Formula & Symmetry & System & Theory & Remark & Principal titanium-47 hyperfine parameter closest to zero [MHz] & Intermediate-magnitude principal value of the ⁴⁷Ti hyperfine tensor [MHz] & Largest-magnitude principal value of the ⁴⁷Ti hyperfine tensor [MHz] & Core contribution to A_iso(⁴⁷Ti) [MHz] \\
\hline
anatase TiO2 & I41/amd & Co on Ti's site, charge -2, spin 3/2, about C2 symmetry, nucleus: Ti with 6 O at 1.83 to 2.00 Å, 3.76 Å from the atom with the most spin, mean of 2 alike & hybrid DFT (HSE06) & hardly checked against measurements for such a metal & 0.04 & -0.25 & -0.56 & 0.32 \\
HfSiO₄ & I4₁/amd & Ti–F complex (Ti_{Hf}–F_{O}), charge -1, spin 1, about Cs symmetry, nucleus: Ti with 7 O at 2.11 to 2.36 Å, part of the defect and with the most spin & hybrid DFT (HSE06) & transition-metal guests' couplings missed their lab check; much of the isotropic part may be the PAW potential's error; the orbital term is left out, and may be large & 33.2 & 47.0 & 49.3 & 54.6 \\